First-principles data

Task: estimate the r2SCAN meta-GGA result for Ni2Ir [Cmcm].
Answer: ⟨V_Bader⟩(Ni) 10.0 Å³ and ⟨V_Bader⟩(Ir) 15.7 Å³

Task: estimate the r2SCAN meta-GGA result for Rb2LiMnH6 [P-3m1].
Answer: ⟨V_Bader⟩(Rb) 29.0 Å³, ⟨V_Bader⟩(Li) 3.4 Å³, ⟨V_Bader⟩(Mn) 11.3 Å³ and ⟨V_Bader⟩(H) 12.4 Å³

Task: estimate the r2SCAN meta-GGA result for Au7In2SnSb2 [C2/m].
Answer: ⟨V_Bader⟩(Au) 22.6 Å³, ⟨V_Bader⟩(In) 22.7 Å³, ⟨V_Bader⟩(Sn) 17.8 Å³ and ⟨V_Bader⟩(Sb) 26.3 Å³

Q: What does r2SCAN+rVV10 give for W2MoTe2Se4 [P-6m2]?
A: The ⟨V_Bader⟩(W) is 14.6 Å³, the ⟨V_Bader⟩(Mo) is 15.4 Å³, the ⟨V_Bader⟩(Te) is 28.2 Å³ and the ⟨V_Bader⟩(Se) is 26.2 Å³.

Task: estimate the r2SCAN+rVV10 result for C7H14AgF3O3S4Si [P2_1].
Answer: ⟨V_Bader⟩(F) 15.4 Å³

Q: What does r2SCAN+rVV10 give for Rb5SbS4Br2 [Amm2]?
A: The ⟨V_Bader⟩(Rb) is 29.1 Å³, the ⟨V_Bader⟩(Sb) is 19.1 Å³, the ⟨V_Bader⟩(S) is 39.1 Å³ and the ⟨V_Bader⟩(Br) is 45.1 Å³.

Q: What does r2SCAN meta-GGA give for WCo2Ir [Ama2]?
A: The ⟨V_Bader⟩(W) is 13.1 Å³, the ⟨V_Bader⟩(Co) is 10.7 Å³ and the ⟨V_Bader⟩(Ir) is 16.2 Å³.

Task: estimate the r2SCAN+rVV10 result for RbZrP2Se7 [C2].
Answer: ⟨V_Bader⟩(Rb) 30.7 Å³, ⟨V_Bader⟩(Zr) 14.4 Å³, ⟨V_Bader⟩(P) 15.4 Å³ and ⟨V_Bader⟩(Se) 34.1 Å³